{"formula": "HfZr2TiO8", "sg": "I-42m", "case": "+2% biaxial strain in the (001) plane, other dimensions held", "xc": "HSE06 hybrid DFT", "mean distance to the nearest neighbour [Å]": 1.992, "shortest distance from Hf to its first shell of neighbours [Å]": 2.215, "longest distance from Hf to its first shell of neighbours [Å]": 2.222}